crystal; symmetry; system; method; remark; defect formation energy [eV]
In2Ga2PSb3; #156; neutral missing Ga atom (next to 1 P and 3 Sb), 32-site supercell, all Δμ = 0 relative to the elemental phases; DFT-LDA; doubtful: it includes the strain energy of another functional's geometry; 2.47
Ni-Ag-In compound Ni4Ag3In3; #164; neutral In-on-Ag antisite defect (11-fold site), 30-site supercell, all Δμ = 0 relative to the elemental phases; DFT-LDA; doubtful: it includes the strain energy of another functional's geometry; -0.81
Co5PtAl6; Cmmm; neutral Co vacancy (site 2 of 3), 36-atom cell, from the pure elements; HSE06 hybrid DFT; doubtful: it includes the strain energy of another functional's geometry; 1.49
V4C3; Cmmm; neutral H interstitial, 28-atom cell, C-rich; TM; doubtful: it includes the strain energy of another functional's geometry; -0.56
Rb2CdSn; Cmcm; neutral Rb interstitial, 32-atom cell, from the pure elements; r2SCAN+D3(BJ); doubtful: it includes the strain energy of another functional's geometry; 0.92
RbCa2Cl5; Immm; neutral Cu interstitial, 32-atom cell, from the pure elements; SevenNet-l3i5+D3(BJ) (machine-learned potential); doubtful; 1.23
Y-Pd-Ga compound YPd6Ga4; #187; neutral Y-on-Pd antisite defect (4-fold site), 33-site supercell, all Δμ = 0 relative to the elemental phases; optB88-vdW; doubtful: it includes the strain energy of another functional's geometry; 1.72
BaCaCdSb2 (barium calcium cadmium antimonide); #36; neutral Sb-on-Cd antisite defect, 30-site supercell, all Δμ = 0 relative to the elemental phases; r2SCAN meta-GGA; -; 1.80
Ag-In-Ga compound Ag6InGa8; #148; neutral missing Ag atom, 30-site supercell, all Δμ = 0 relative to the elemental phases; DFT (PBEsol); -; 0.47
Ti3HfCN3; Pm-3m; neutral N-on-C antisite, 32-atom cell, from the pure elements; r2SCAN meta-GGA; -; -1.54
HfZr3SeTe7; #6; neutral missing Te atom (site 4 of 7), 24-site supercell, all Δμ = 0 relative to the elemental phases; rVV10; -; 2.90
AlB2-type NbB2; #191; neutral missing B atom, 24-site supercell, μ_Nb at the Nb-rich limit; r2SCAN meta-GGA; -; -0.80
Mg2Cd3SSe4; Cm; neutral Mg vacancy (next to 3 S and 1 Se), 30-atom cell, from the pure elements; r2SCAN meta-GGA; -; 5.86
V3C2Si; P63/mmc; neutral V vacancy (6-fold site), 48-atom cell, from the pure elements; PET-MAD-S 1.6 (machine-learned potential); -; 4.39
Au-Cu-In compound Au8CuIn2; #71; neutral Au-on-In antisite defect, 33-site supercell, all Δμ = 0 relative to the elemental phases; DFT (PBEsol); -; 0.61
Fe-Pt-Ni compound FePtNi2; #123; neutral Fe-on-Ni antisite defect, 32-site supercell, all Δμ = 0 relative to the elemental phases; MACE-MPA-0 (machine-learned potential); -; 0.11